Q: What does r2SCAN+U shifted to the HSE06 gap give for Cs2UBr5Cl in I4mm?
A: The refractive index at long wavelengths is 1.76, the electronic permittivity is 3.09, the refractive index at 589 nm is 1.79, the birefringence at long wavelengths is 0.010, the birefringence at 589 nm is 0.012 and the Abbe number is 28.

Task: estimate the r2SCAN shifted to the HSE06 gap result for K2CaAs2O7 in P21/c.
Answer: refractive index at long wavelengths 1.64, electronic permittivity 2.68, refractive index at 589 nm 1.66, birefringence at long wavelengths 0.032, birefringence at 589 nm 0.032 and Abbe number 55

Task: estimate the r2SCAN shifted to the HSE06 gap + SOC result for TlAlPo2 in I4/mcm.
Answer: refractive index at long wavelengths 4.01, electronic permittivity 16.1, refractive index at 589 nm 4.10, birefringence at long wavelengths 0.002, birefringence at 589 nm 0.642 and onset of direct absorption at 1 per μm 0.59 eV

Q: What does r2SCAN+rVV10 shifted to the HSE06 gap give for PuHICl in R3m?
A: The refractive index at long wavelengths is 2.07, the electronic permittivity is 4.28, the refractive index at 589 nm is 2.13, the birefringence at long wavelengths is 0.079, the birefringence at 589 nm is 0.107 and the Abbe number is 20.

Q: What does r2SCAN+rVV10 shifted to the HSE06 gap give for CsAuPaTe3 in Cmcm?
A: The refractive index at long wavelengths is 2.67, the electronic permittivity is 7.12, the refractive index at 589 nm is 2.95, the birefringence at long wavelengths is 0.281, the birefringence at 589 nm is 0.433 and the onset of direct absorption at 1 per μm is 1.77 eV.

Q: What does r2SCAN+rVV10 shifted to the HSE06 gap give for TlCuCdS2 in P2/c?
A: The refractive index at long wavelengths is 2.62, the electronic permittivity is 6.85, the refractive index at 589 nm is 2.89, the birefringence at long wavelengths is 0.196, the birefringence at 589 nm is 0.314 and the onset of direct absorption at 1 per μm is 2.60 eV.

Task: estimate the r2SCAN shifted to the HSE06 gap result for BaSrYBiO6 in P222.
Answer: refractive index at long wavelengths 1.99, electronic permittivity 3.96, refractive index at 589 nm 2.04, birefringence at long wavelengths 0.005, birefringence at 589 nm 0.005 and Abbe number 26

Q: What does r2SCAN shifted to the HSE06 gap give for SrAl2Sb2O7 in R32?
A: The refractive index at long wavelengths is 1.83, the electronic permittivity is 3.34, the refractive index at 589 nm is 1.87, the birefringence at long wavelengths is 0.102, the birefringence at 589 nm is 0.121 and the Abbe number is 26.

Task: estimate the r2SCAN+rVV10 shifted to the HSE06 gap result for Tl2PbNb2O7 in C2/m.
Answer: refractive index at long wavelengths 2.45, electronic permittivity 6.00, refractive index at 589 nm 2.56, birefringence at long wavelengths 0.152, birefringence at 589 nm 0.177 and onset of direct absorption at 1 per μm 3.72 eV

Task: estimate the r2SCAN shifted to the HSE06 gap result for K2Y(CO3)(PO4) in P21/m.
Answer: refractive index at long wavelengths 1.54, electronic permittivity 2.36, refractive index at 589 nm 1.55, birefringence at long wavelengths 0.069, birefringence at 589 nm 0.073 and Abbe number 65

Task: estimate the r2SCAN+U+rVV10 shifted to the HSE06 gap result for Li2PbMnBr6 in R3.
Answer: refractive index at long wavelengths 2.03, electronic permittivity 4.11, refractive index at 589 nm 2.10, birefringence at long wavelengths 0.019, birefringence at 589 nm 0.020 and Abbe number 20

Task: estimate the r2SCAN+rVV10 shifted to the HSE06 gap result for Cs2TcI5Cl in I4mm.
Answer: refractive index at long wavelengths 2.23, electronic permittivity 4.96, refractive index at 589 nm 2.68, birefringence at long wavelengths 0.131, birefringence at 589 nm 0.321 and onset of direct absorption at 1 per μm 2.05 eV

Task: estimate the r2SCAN shifted to the HSE06 gap result for lanthanum zinc pentaborate (LaZnB5O10) in P21/c.
Answer: refractive index at long wavelengths 1.74, electronic permittivity 3.02, refractive index at 589 nm 1.75, birefringence at long wavelengths 0.034, birefringence at 589 nm 0.036 and Abbe number 77

Task: estimate the r2SCAN shifted to the HSE06 gap result for Ag2Cr3TaS8 in Pmna.
Answer: refractive index at long wavelengths 3.28, electronic permittivity 10.8, refractive index at 589 nm 3.43, birefringence at long wavelengths 0.069, birefringence at 589 nm 0.085 and onset of direct absorption at 1 per μm 1.08 eV

Q: What does r2SCAN+rVV10 shifted to the HSE06 gap give for RbAg2AsS4 in I-42m?
A: The refractive index at long wavelengths is 2.40, the electronic permittivity is 5.74, the refractive index at 589 nm is 2.58, the birefringence at long wavelengths is 0.174, the birefringence at 589 nm is 0.214 and the onset of direct absorption at 1 per μm is 2.75 eV.

Task: estimate the r2SCAN+rVV10 shifted to the HSE06 gap result for NaPuH2Br8 in P-1.
Answer: refractive index at long wavelengths 2.04, electronic permittivity 4.15, refractive index at 589 nm 2.23, birefringence at long wavelengths 0.039, birefringence at 589 nm 0.683 and onset of direct absorption at 1 per μm 1.74 eV